Calculated properties

Formula	Space group	System	Functional	net spin magnetic moment per cell [μB]	Largest local magnetic moment (spin contribution) [μB]
MnNiTi2O6	R3	neutral nickel antisite on the manganese site (Ni_Mn), simulation box of 40 atoms	DFT-LDA	9	4.114